{"formula": "C16H12Cl2CuN2O6", "sg": "P-1", "xc": "r2SCAN+rVV10", "shortest H–O distance [angstrom]": 0.98, "shortest H–C distance [angstrom]": 1.08, "shortest C–O distance [angstrom]": 1.30, "shortest N–C distance [angstrom]": 1.30, "first-neighbor distance r(C–C) [angstrom]": 1.37, "shortest O–Cl distance [angstrom]": 1.44}
{"formula": "LuB12H12", "sg": "C2/c", "xc": "r²SCAN", "shortest B–H distance [angstrom]": 1.19, "shortest Lu–H distance [angstrom]": 2.19}
{"formula": "triclinic Ta2Se9", "sg": "P-1", "xc": "r2SCAN+rVV10", "first-neighbor distance r(Se–Se) [angstrom]": 2.33, "shortest Ta–Se distance [angstrom]": 2.62}
{"formula": "orthorhombic Ru3Rh13", "sg": "Amm2", "xc": "r²SCAN", "first-neighbor distance r(Ru–Ru) [angstrom]": 2.64, "first-neighbor distance r(Rh–Rh) [angstrom]": 2.66, "shortest Ru–Rh distance [angstrom]": 2.66}
{"formula": "monoclinic AuInAs2", "sg": "C2/m", "xc": "r²SCAN", "first-neighbor distance r(As–As) [angstrom]": 2.48, "shortest Au–As distance [angstrom]": 2.54, "shortest Au–In distance [angstrom]": 2.87}
{"formula": "tetragonal Ni12Zn3Ga", "sg": "P4/mmm", "xc": "r²SCAN", "shortest Ni–Ga distance [angstrom]": 2.50, "first-neighbor distance r(Ni–Ni) [angstrom]": 2.50, "shortest Ni–Zn distance [angstrom]": 2.50}
{"formula": "orthorhombic Th2Se5", "sg": "Pbcn", "xc": "r²SCAN", "first-neighbor distance r(Se–Se) [angstrom]": 2.49, "shortest Th–Se distance [angstrom]": 3.02}
{"formula": "orthorhombic Ti3TaSn2", "sg": "Cmmm", "xc": "r²SCAN", "shortest Ti–Sn distance [angstrom]": 2.80, "shortest Ti–Ta distance [angstrom]": 2.88}
{"formula": "monoclinic Sr2Zn2Al", "sg": "C2/m", "xc": "r²SCAN", "first-neighbor distance r(Zn–Zn) [angstrom]": 2.58, "shortest Zn–Al distance [angstrom]": 2.67, "shortest Sr–Zn distance [angstrom]": 3.24}
{"formula": "hexagonal La5RuPb3", "sg": "P6_3/mcm", "xc": "r²SCAN", "shortest La–Ru distance [angstrom]": 2.86, "shortest La–Pb distance [angstrom]": 3.44}
{"formula": "VNi2Ru", "sg": "I-4m2", "xc": "r²SCAN", "first-neighbor distance r(Ni–Ni) [angstrom]": 2.55, "shortest V–Ni distance [angstrom]": 2.55, "shortest V–Ru distance [angstrom]": 2.55}
{"formula": "triclinic C24H30N8O6S2", "sg": "P-1", "xc": "r2SCAN+rVV10", "shortest H–N distance [angstrom]": 1.01, "shortest C–H distance [angstrom]": 1.08, "first-neighbor distance r(N–N) [angstrom]": 1.26, "shortest C–N distance [angstrom]": 1.33, "first-neighbor distance r(C–C) [angstrom]": 1.34, "shortest O–S distance [angstrom]": 1.46}